DFT results

crystal & symmetry & system & method & work function Φ [eV] \\
\hline
(110) cubic ZnCa surface & Pm3̄m & 10.2 Å thick film & rev-vdW-DF2 & 3.21 \\
Sc₂O & - & film, in (101) orientation,, t ≈ 12 Å, outermost Sc atoms replaced with Lu & PBEsol & 3.09 \\
(311) L12 AgPt₃ surface & - & 7.1 Å thick film & SOGGA & 5.27 \\
Pt₂S₃Se & - & Bi_Pt (site 3 of 3) in a sheet, 1 out of 12 & r2SCAN & 5.28 \\